- WMoSe₄, 2D sheet, under an in-plane biaxial strain of +1%: r2SCAN meta-GGA CBM depth below vacuum 4.04 eV